orthorhombic In5AuCa6 (space group Cmmm) by r²SCAN => Vzz(Au) -5.56 ×10²¹ V/m², EFG asymmetry parameter η at the Au site 0.46, abs(CQ) for Au 73.5 MHz, highest-frequency Au NQR line 38.0 MHz
K3IrO4 (space group I4/mmm) by r²SCAN => Vzz(Ir) 26.7 ×10²¹ V/m², EFG asymmetry parameter η at the Ir site 0.00, abs(CQ) for Ir 527 MHz, highest-frequency Ir NQR line 264 MHz, EFG asymmetry parameter η at the O site 0.13
cubic Bi4Au3Y3 (space group I-43d) by r2SCAN+rVV10 => Vzz(Au) 0.85 ×10²¹ V/m², EFG asymmetry parameter η at the Au site 0.00, abs(CQ) for Au 11.3 MHz, highest-frequency Au NQR line 5.64 MHz
monoclinic Au2IrY8 (space group C2/m) by r²SCAN => Vzz(Ir) -9.45 ×10²¹ V/m², EFG asymmetry parameter η at the Ir site 0.44, abs(CQ) for Ir 187 MHz, highest-frequency Ir NQR line 96.2 MHz, Vzz(Au) -21.5 ×10²¹ V/m², EFG asymmetry parameter η at the Au site 0.54